First-principles data

| compound | symmetry | method | dip position in the reflection spectrum [nm] | reflectivity at the dip wavelength [%] |
|---|---|---|---|---|
| Rb₂Sc₂Sb₂S | #139 | r²SCAN+rVV10 | 630 | 30 |